molybdenum mononitride (Pnma, No. 62), Cl bound to the Mo vacancy by r2SCAN+rVV10 on rescaled r2SCAN geometries (remark: not checked against measurements; the small cell strains the interstitial, raising its energy) => log₁₀(N_vac/N_host) for a trapped Cl fraction of 0.5 at T = 100 °C -29.7, log₁₀(N_vac/N_host) for a trapped Cl fraction of 0.5 at T = 400 °C -16.7, log₁₀(N_vac/N_host) for a trapped Cl fraction of 0.5 at T = 800 °C -10.6
trinickel silicide (Pm-3m, No. 221), Cl bound to the Ni vacancy by r2SCAN meta-GGA (remark: not checked against measurements; the small cell strains the interstitial, raising its energy) => log₁₀(N_vac/N_host) for a trapped Cl fraction of 0.5 at T = 100 °C -55.8, log₁₀(N_vac/N_host) for a trapped Cl fraction of 0.5 at T = 400 °C -30.6, log₁₀(N_vac/N_host) for a trapped Cl fraction of 0.5 at T = 800 °C -19.0
hafnium(IV) carbide (Fm-3m, No. 225), Cl bound to the Hf vacancy by r2SCAN meta-GGA (remark: not checked against measurements; the lone vacancy reconstructs, with host C displaced off the lattice sites) => log₁₀(N_vac/N_host) for a trapped Cl fraction of 0.5 at T = 100 °C -85.6, log₁₀(N_vac/N_host) for a trapped Cl fraction of 0.5 at T = 400 °C -47.0, log₁₀(N_vac/N_host) for a trapped Cl fraction of 0.5 at T = 800 °C -29.1
wolfram (Pm-3n, No. 223), Cl–vacancy complex, lowest-energy W site by r2SCAN meta-GGA (remark: not checked against measurements) => log₁₀(N_vac/N_host) for a trapped Cl fraction of 0.5 at T = 100 °C -76.1, log₁₀(N_vac/N_host) for a trapped Cl fraction of 0.5 at T = 400 °C -42.5, log₁₀(N_vac/N_host) for a trapped Cl fraction of 0.5 at T = 800 °C -27.0